When a freestanding ($\bar{1}$11)-oriented monoclinic Hf$_{0.5}$Zr$_{0.5}$O$_2$ (P21/c) thin film with a thickness of 6 cation layers (alternate hafnium and zirconium planes, bare faces, 1 zinc in place of hafnium and 1 oxygen vacancy per 44 Å² cell, dopants in the first cation layer from the surface) is calculated with r2SCAN+rVV10 (remark: this method missed its lab check), the segregation energy from the film's middle (negative if favorable) is -1.922 eV per Zn.